As$_5$Cu$_6$Sr$_2$ (1 0 1) (I4/mmm, No. 139), 12.4 Å thick film | r2SCAN meta-GGA (remark: doubtful: the cells may differ in a second way, such as a distortion that only some of them made, so their differences needn't come from the stated change) | surface energy σ: 0.76 J m-2
Co$_2$GeMn$_2$Si (11$\bar{2}$0) (P$\bar{6}$m2, No. 187), 7.9 Å thick film | SevenNet-0 (machine-learned potential) | surface energy σ: 1.65 J m-2
BaPdZn2 (Cmcm), (001) surface, 3.8 Å film | r2SCAN+SOC (remark: doubtful: it includes the strain energy of another functional's geometry) | surface energy σ: 0.72 J m-2
LaSb$_2$ (0 1 0) (P2$_1$/c, No. 14), 3.6 Å thick film | DFT (PBEsol) | surface energy σ: 0.76 J m-2
SrCaSi (F-43m), (110) surface, 12.9 Å film | vdW-DF-C09 (remark: doubtful: it includes the strain energy of another functional's geometry) | surface energy σ: 0.87 J m-2
PtRhScY (1 1 0) (P4mm, No. 99), 11.7 Å thick film | r2SCAN+SOC | surface energy σ: 1.28 J m-2
Cd3ZnS2Te2 (P3m1), (11-20) surface, 10.7 Å film | N12-SX (remark: doubtful: it includes the strain energy of another functional's geometry) | surface energy σ: 0.18 J m-2
CMoTi (1 1 0) (I4$_1$md, No. 109), 7.5 Å thick film | r2SCAN meta-GGA | surface energy σ: 2.92 J m-2
Mg$_2$N$_2$Zn (1 0 0) (I4/mmm, No. 139), 9.4 Å thick film | DFT-LDA (remark: doubtful: it includes the strain energy of another functional's geometry) | surface energy σ: 1.76 J m-2
La3NiSn (P63/mmc), (10-10) surface, 12.8 Å film | HSE06 hybrid DFT (remark: doubtful: it includes the strain energy of another functional's geometry) | surface energy σ: 0.60 J m-2
Cd$_2$Th (11$\bar{2}$0) (P6/mmm, No. 191), 12.5 Å thick film | HISS (remark: doubtful: it includes the strain energy of another functional's geometry) | surface energy σ: 1.01 J m-2
InNY$_2$ (0 0 1) (Cmcm, No. 63), 12.0 Å thick film | HSE06 hybrid DFT (remark: doubtful: it includes the strain energy of another functional's geometry) | surface energy σ: 0.95 J m-2
NScSnTi (10$\bar{1}$0) (P6$_3$mc, No. 186), 13.7 Å thick film | r2SCAN+SOC (remark: doubtful: it includes the strain energy of another functional's geometry) | surface energy σ: 1.91 J m-2
AuCZr$_2$ (0 0 1) (Cmcm, No. 63), 4.7 Å thick film | HSE06 hybrid DFT (remark: doubtful: it includes the strain energy of another functional's geometry) | surface energy σ: 1.59 J m-2
In$_2$OSc$_4$ (0 0 1) (I4/mmm, No. 139), 7.5 Å thick film | vdW-DF (remark: doubtful: it includes the strain energy of another functional's geometry) | surface energy σ: 0.79 J m-2
Lu$_2$Pt (0 1 0) (Pnma, No. 62), 4.6 Å thick film | r2SCAN+SOC (remark: doubtful: it includes the strain energy of another functional's geometry) | surface energy σ: 0.94 J m-2
Ag$_8$Au$_2$In (0 0 1) (C2/m, No. 12), 18.7 Å thick film | AM05 (remark: doubtful: it includes the strain energy of another functional's geometry) | surface energy σ: 1.39 J m-2
Ti$_4$Zr (1 0 1) (I4/m, No. 87), 10.5 Å thick film | r2SCAN meta-GGA | surface energy σ: 2.04 J m-2
MgSnO2 (Ama2), (100) surface, 14.5 Å film | SevenNet-l3i5 (machine-learned potential) | surface energy σ: 0.59 J m-2
Fe$_2$Si (10$\bar{1}$0) (P$\bar{6}$2m, No. 189), 11.1 Å thick film | HSE06 hybrid DFT (remark: doubtful: it includes the strain energy of another functional's geometry) | surface energy σ: 1.83 J m-2
MgPb$_2$S$_3$ (11$\bar{2}$0) (P$\bar{3}$m1, No. 164), 12.0 Å thick film | DFT (PBEsol) (remark: doubtful: the cells may differ in a second way, such as a distortion that only some of them made, so their differences needn't come from the stated change) | surface energy σ: 0.48 J m-2
Ca$_3$La$_4$ (1 0 1) (I4/mmm, No. 139), 7.4 Å thick film | DFT (PBEsol) | surface energy σ: 0.73 J m-2
BaRh$_2$Sb (10$\bar{1}$0) (R$\bar{3}$m, No. 166), 5.2 Å thick film | r2SCAN+rVV10 | surface energy σ: 1.02 J m-2
CGe$_2$Si$_2$ (0 1 0) (Cm, No. 8), 5.4 Å thick film | r2SCAN+rVV10 | surface energy σ: 1.60 J m-2
HoRbS$_2$ (11$\bar{2}$0) (R$\bar{3}$m, No. 166), 4.0 Å thick film | SevenNet-l3i5 (machine-learned potential) (remark: not the ground state) | surface energy σ: 0.41 J m-2
F$_6$Fr$_2$InNa (1 1 0) (Fm$\bar{3}$m, No. 225), 6.4 Å thick film | HSE06 hybrid DFT | surface energy σ: 0.29 J m-2
trigonal U2PN2(10-11) surface (No. 164), 11.6 Å thick layer | DFT-LDA (remark: doubtful) | surface energy σ: 2.32 J m-2
As$_2$Hf$_4$PSb (11$\bar{2}$0) (P$\bar{6}$m2, No. 187), 7.5 Å thick film | DFT (PBEsol) | surface energy σ: 1.56 J m-2
BaZnSn (P63/mmc), (11-20) surface, 7.0 Å film | r2SCAN+SOC (remark: doubtful: it includes the strain energy of another functional's geometry) | surface energy σ: 0.78 J m-2
InNiO$_3$ (11$\bar{2}$0) (R3c, No. 161), 5.2 Å thick film | HISS (remark: doubtful: it includes the strain energy of another functional's geometry) | surface energy σ: 0.95 J m-2
AuMg$_2$Sr (1 1 0) (Cmcm, No. 63), 16.4 Å thick film | BEEF-vdW (remark: doubtful: it includes the strain energy of another functional's geometry) | surface energy σ: 0.77 J m-2
AlLaMgPd$_2$ (1 0 0) (P4/nmm, No. 129), 10.7 Å thick film | HISS (remark: doubtful: it includes the strain energy of another functional's geometry) | surface energy σ: 1.04 J m-2